DFT results

low-density a-InGaZnO4 model with ρ = 4.75 g·cm⁻³, O vacancy (charge +1; the missing O was bonded to 2 In and 1 Ga; nearest metals Ga at 1.9 Å, In at 2.0 Å, In at 2.5 Å, Ga at 3.3 Å and In at 3.7 Å) by hybrid DFT (HSE06) (remark: not checked against measurements; a learned potential made the glass) → E_q − ½(E_(q−1) + E_(q+1)) (> 0: charge state q never stable) 0.30 eV